Ca2AgSi (Imma)
functional: r2SCAN meta-GGA
volume per atom: 25.1 Å3/atom

TlPd2S3 (P-3m1)
functional: r2SCAN+rVV10
volume per atom: 20.8 Å3/atom